DFT results

Calculations on LuIrS (space group F-43m) with vdW-DF3-opt2 yield a theoretical band gap of 0.0 eV.